{"formula": "CaRuZn3", "sg": "Cmcm", "xc": "DFT (r2SCAN)", "E_f [eV/atom]": -0.17}